DFT results

BaSrGe4Sb4 in P2/m | LDA (remark: doubtful: it includes the strain energy of another functional's geometry) | mixing enthalpy with respect to R-3m SrGe2Sb2 and R-3m BaGe2Sb2 0.286 meV/atom